Computed values

* hydroxylated monoclinic HfO2(-111), with 2.3 terminal OH, 2.3 bridging OH and 2.3 H2O per nm², one impact of a neutral 50 eV Ar atom, incident along the normal, aimed at a point 0.1 Å from the highest Hf atom, on a line that passes 1.78 Å from O 1.0 Å below the top and 0.10 Å from Hf 2.1 Å below the top, slab at 0 K: r2SCAN molecular dynamics (remark: not checked against measurements; the pseudopotentials make the closest collision's repulsion too high; one trajectory, not a mean) number of unrestored bonds in the slab between the remaining atoms, after relaxing 0.00, number of bonds newly made in the slab between the atoms left, after relaxation 0.00
* near-interfacial V_O with a neighboring 2 O → 2 N substitution in the a-SiO2/a-InGaZnO4 stack (model 2), in the amorphous InGaZnO4, 6.6 Å away from interface 1: HSE06 (remark: one site in one model; a metastable level; the glass itself may hold the carrier; involves a charge at which two N have bonded as N2 or its anion; the defect moves or rebonds away from this site; includes a wider rearrangement of the stack; an unsure charge correction; this method missed its lab check) +3/+2 CTL referenced to the VBM of amorphous InGaZnO4 1.69 eV
* reaction HfH(cyclo[CCHCHCHCH])(Cp)* → Hf(cyclo[CCHCHCHCH])(Cp)* + H* on Hf/N-terminated HfN(100): harmonic transition-state theory on rev-vdW-DF2 (remark: this method missed its lab check on barriers) log10 of the forward rate constant in s⁻¹ at 200 °C 1.0, log10 of the forward rate constant in s⁻¹ at 300 °C 3.2, log10 of the forward rate constant in s⁻¹ at 400 °C 4.7, log10 of the reverse rate constant in s⁻¹ at 300 °C, per site at unit coverages 8.0
* h-boron nitride, nitrogen–vacancy complex (N_B–V_B), q = -2, S = 1/2, approximately C1 symmetry, experimental lattice: HSE06 total boron spin population 0.20 electrons, total nitrogen spin population 0.80 electrons
* Al-on-In substitutional defect near the amorphous Al2O3/amorphous In3GaZn2O8 heterointerface, 2.3 Å into the amorphous In3GaZn2O8 from interface 1, at a site bonded to 5 O, Fermi level at the VBM of amorphous In3GaZn2O8, against fcc Al and tetragonal In: HSE06 (remark: one site in one model; a hybrid's energy for a metal is a doubtful reference; not checked against measurements) defect formation energy in charge state +2 -5.78 eV, defect formation energy in charge state +1 -4.62 eV, defect formation energy in charge state 0 -3.74 eV
* rutile SnO2 in P42/mnm, Y on Sn's site, charge 0, spin 1/2, about Cs symmetry, nucleus: Sn with 6 O at 2.03 to 2.08 Å, 4.96 Å from the atom with the most spin, mean of 2 alike: HSE06 local spin population from Voronoi analysis 0.000 electrons
* rearranged clean β-Si3N4(0001) following N → 3 Br substitution at 4.0 sites/nm², reaction N(surface) + 3 HBr(g) → 3 Br(surface) + NH3(g), cell area 1.50 nm²: r2SCAN+rVV10 (remark: not checked against measurements; a rebuilt layer, which a real surface needn't reach; its edge-sharing tetrahedra may be unusually reactive) average reaction energy from zero to this coverage -3.23 eV, mean energy change of the reaction on going from 2.7 nm⁻² to this coverage 0.38 eV
* hafnon (hafnium silicate), substitutional bismuth impurity at the hafnium site, total magnetic moment 1 μB for q = 0 and 0 μB for q = -1: HISS mass-weighted displacement ΔQ between charge states 0 and -1 1.56 amu^½ Å, maximum atomic displacement between charge states 0 and -1 0.09 Å
* the first transition state in the aqueous cleavage of the Ge-Ge bond of GeH(GeH3)(OH)-GeH3 (a cluster model of germanium) by F⁻ with NH4⁺, 3 further explicit waters, etchant at 1 mol/L, its parts already together, direct path with no adduct; at this point: Ge-F forms and Ge-Ge breaks: ωB97M-V/SMD//B3LYP-D4 WBI(Ge–Ge_leaving) 0.21, central Ge atomic charge (IAO) 1.01 e, leaving-germanium IAO charge -0.35 e, forming-bond Ge–F Wiberg index 0.51
* non-crystalline SiOₓ of composition x = 1.75 (Si40O70 cell), reaction Si-O + HCl → Si-Cl + H-O of one molecule with one Si-O bond, one representative site, d(Si–O) = 1.63 Å, ∠Si–O–Si = 137°, attacked Si bound to 4 O, leaving O to 2 Si: r2SCAN on r2SCAN+rVV10 geometries (remark: not checked against measurements; the glass is a bond-switching model) relative energy ΔE of the reactant complex (free gas + empty glass = 0) 0.02 eV
* Ta2O5 with an amorphous structure, reaction Ta-O + H2S → Ta-SH + H-O of one molecule with one Ta-O bond, one bond selected for low E_product, r = 1.94 Å, θ(Ta–O–Ta) = 133°, nearest neighbors of attacked Ta: 6 O, of leaving O: 2 Ta: rev-vdW-DF2 on r2SCAN+rVV10 geometries (remark: the same calculation in r2SCAN+rVV10 missed its lab check on reaction energies; a learned potential made the glass; other bonds change too; the search is unsure in glasses with a metal; the attacked bond doesn't fully break) ΔrE relative to the infinitely separated molecule and glass, negative if exoergic 0.01 eV
* α-cristobalite SiO2(101) with 4.9 single silanols per nm², band of the skeletal bend at C bonded to three C and Hf (mixed with the skeletal bend at Hf bonded to six C and two O; skeletal bend at CH bonded to two C and Hf; the lower in wavenumber of 2 such; one mode per cell) at the reacting site after the step O-H* + Hf(MeCp)2Me(OMe) → O-Hf(MeCp)Me(OMe)* + MeCpH, 1.6 nm² cell: r2SCAN+rVV10 (remark: such values missed their lab check in r2SCAN+rVV10; the product may have lower forms) harmonic normal-mode frequency 336 cm⁻¹, ω_harm (D in place of H) 294 cm⁻¹
* zirconium carbide in #225, O bound to the Zr vacancy, O coordinated to 5 Zr, host C displaced off-site, vacancy formation energy included, O from H2O releasing H2, removed Zr referenced to elemental Zr: r2SCAN (remark: not checked against measurements) E_sol (no ZPE) 4.80 eV, ZPE-corrected solution energy 4.56 eV
* 4H-silicon carbide in #186, substitutional boron impurity at the carbon site adjacent to a substitutional vanadium impurity at the silicon site, 4H polytype, charge -1, spin 1/2, on the quasi-cubic site of C and the quasi-cubic site of Si, about Cs symmetry, nucleus: Si with 4 C at 1.86 to 1.89 Å, 3.11 Å from the atom with the most spin, mean of 2 alike: HSE06 (remark: a mean over unlike nuclei or directions; sensitive to the k-mesh) local spin population from Voronoi analysis 0.008 electrons, site-projected net spin of s character (PAW sphere) 0.004 electrons, p contribution to the site's PAW-sphere spin magnetisation 0.004 electrons
* gaseous ZrCl2F2: ωB97X-D3(BJ) dipole moment 0.12 D
* a bilayer of GaSe-type GaInS2 (S-Ga-In-S from the bottom) in AbbA CbbC stacking, sites lettered from the bottom, anions in capitals: r2SCAN+rVV10 vertical distance between the nearest atomic planes of adjacent layers 3.088 Å, interlayer shear frequency ωS in the rigid-layer model 15.1 cm⁻¹, interlayer breathing mode of rigid layers 26.7 cm⁻¹
* 2H-aluminum nitride, beryllium–scandium complex (Be_Al–Sc_Al), charge 0, spin 1/2, about C1 symmetry, nucleus: Sc with 4 N at 2.04 to 2.08 Å, part of the defect, 3.78 Å from the atom with the most spin: HSE06 (remark: not checked against measurements) ⁴⁵Sc quadrupolar coupling constant CQ -11.0 MHz, asymmetry of the EFG tensor 0.81
* the reaction NiCl2* + H* → NiCl* + HCl* on Ni/Si-terminated NiSi(111) precovered with 2.6 H per nm², 1.16 nm² cell: rev-vdW-DF2 (remark: this method missed its lab check on clean surfaces' barriers; the layer rearranges into a higher form than its reference, and a lower one may exist; the clean surface's value is doubtful; the barrier may be too low, as DFT didn't follow the whole path) change in transition-state energy from the clean surface, with both energies relative to the gas 0.53 eV
* GaMe3 adsorbed on GaAs(110), with one OH on each top Ga and one H on each top As, coverage 0.74 × 10¹⁴ cm⁻², molecular state: r2SCAN+rVV10 (remark: not checked against measurements; the surface is metastable, as it has a lower form; at best metastable, as a reacted form is lower in r2SCAN+rVV10) electronic adsorption energy ΔE_ads, exothermic negative -1.10 eV
* first TS for cleaving the Si-C bond of an organosilicate low-k cluster, Si(OH)3-CH3, by aqueous HF, 1 further explicit water, etchant at 1 mol/L, associative path; at this point: Si-F forms: ωB97M-V/SMD//B3LYP-D4 Wiberg bond index (WBI) for the Si-C bond to the departing group 0.74, central Si atomic charge (IAO) 1.85 e, leaving-carbon IAO charge -0.97 e, forming-bond Si–F Wiberg index 0.17
* an O vacancy near the interface of Hf0.5Zr0.5O2/SiO2 on Si(001), 2.7 Å into the amorphous SiO2 from interface 2, the first interface of SiO2 with Hf0.5Zr0.5O2, at a site bonded to 2 Si: TASK (remark: one site in one model; one charge is only metastable; not converged with the cell's size; the same calculation in HSE06 missed its lab check) trap energy ET − EV for the +2/0 transition, referenced to the Si valence band -0.26 eV
* c-indium oxide, gallium–vacancy complex (Ga_In–V_In), 6-fold O-coordinated In site (mean distance 2.19 Å) and 6-fold O-coordinated In site (mean distance 2.19 Å), total magnetic moment 3 μB for q = +2 and 2 μB for q = +1: HSE06 (remark: the same atoms are lower as another defect) transition level ε(+2/+1) measured from the VBM 0.57 eV, transition level ε(+2/+1) measured down from the CBM 2.04 eV
* Ga vacancy near the interface of SiO2 on the polar faces of GaN, 3.9 Å inside GaN from its N-polar (000-1) interface with SiO2 (interface 2), bonded to 4 N: TASK (remark: one site in one model; not converged with the cell's size; an unsure charge correction; the same calculation in HSE06 missed its lab check) effective correlation energy U_eff at charge state -2 0.15 eV
* Mo(110), with half a layer of O in threefold hollows (2×1), surface Mo atom (bonded to 2 O and 10 Mo, and to N of the adsorbate; 1.0 Å below the adsorbate-free surface's top heavy atom) beside intact adsorbed Hf(NEtMe)4, coverage 0.55 per nm²: PBEsol ΔSCF on r2SCAN+rVV10 geometries (remark: its lab check passed, but had no case like this; at best metastable, as a reacted form is lower) Mo 3d5/2 core-level binding energy (CLBE, Fermi-level reference, aligned to one measured peak) 228.28 eV, Mo 3d5/2 binding energy shift relative to the substrate peak 0.39 eV
* interstitial hydrogen in amorphous indium gallium magnesium oxide (In:Ga:Mg = 1:1:1), 154-atom cell, configuration 1, Fermi energy at the conduction band edge, ½H2 reference: DD-PBE0 (remark: a learned potential made the glass; the activation energy is too high, to judge by measurements on In-Ga-Zn oxides; corrected for the glass's own relaxation) sum of the lowest formation energy and the long-range migration barrier, charge +1 1.14 eV
* the reaction Ru(Me-amd)2(CO)2* → Ru(Me-amd)(CO)2* + Me-amd* on Ru(0001) precovered with 3.8 NH per nm², 1.59 nm² cell, Me-amd: N,N'-dimethylacetamidinate: harmonic transition-state theory on RPBE//rev-vdW-DF2 (remark: the barrier may be far too high, as the path may not begin at the reactant's lowest pose; DFT didn't follow the whole path; may be too fast, as any rise to the separated fragments isn't counted) log10 of the reactive sticking probability at 300 °C, assuming no blocking by the layer -17.1
* amorphous In-Zn-O with In:Zn = 2:1, O atom (bonded to 2 In and 1 Zn; 2.77 Å from the defect) at interstitial H (charge -1; as H on metal; nearest metals Zn at 2.0 Å, In at 2.0 Å, Zn at 2.0 Å, Zn at 2.3 Å and Zn at 3.1 Å): r2SCAN (remark: such values missed their lab check; a learned potential made the glass; it may ionize in a larger cell; usually not the lowest form at this charge) ¹⁷O quadrupole coupling C_Q (eQV_zz/h) 4.39 MHz, asymmetry ηQ of the quadrupole coupling tensor 0.83
* 2H-WS2 in P63/mmc, C on S's site next to C on S's site, 2H polytype, at the measured lattice, charge -1, D3h symmetry, atom: one of the defect's two C, with 1 C and 3 W as neighbours: r2SCAN on-site force constant along the stiffest axis (all other atoms fixed) 21.4 eV/Å², on-site force constant along the intermediate principal axis (all other atoms fixed) 21.3 eV/Å², on-site force constant along the softest direction (all other atoms fixed) 15.3 eV/Å²
* P substituting for the Si of a Si dangling bond with three N back-bonds near the interface of Si3N4 on the polar faces of GaN, 5.1 Å deep in a-Si3N4 on N-face GaN (000-1), interface 2: HISS (remark: one site in one model; shallow levels aren't counted; the defect moves or rebonds away from this site) stable charge state at the VBM of GaN 2 e, stable charge state at the CBM of GaN -1 e
* gaseous Ru(CO)4(py), name: tetracarbonyl(pyridine)ruthenium: ωB97X-D3(BJ) Hirshfeld charge on Ru 0.16 e, Hirshfeld q_min(CO ligand) -0.12 e, maximum Hirshfeld partial charge among the CO ligands -0.05 e, Hirshfeld population charge on the pyridine ligand 0.24 e
* amorphous In-Ga oxide (In:Ga = 1:2), O atom (bonded to 3 Ga at 1.85 to 1.96 Å) (the higher in coupling of 2 such), defect-free, quenched sample 4: LAK on r2SCAN geometries (remark: such values missed their lab check; a learned potential made the glass) ¹⁷O quadrupole coupling C_Q (eQV_zz/h) 5.35 MHz
* Mo3Al in #223, isolated [100] nanowire with a diameter of 0.56 nm, made, 8-atom Al2Mo6 repeat unit: PBEsol + non-self-consistent spin-orbit coupling on rescaled r2SCAN geometries N(EF) 0.697 states/(eV atom)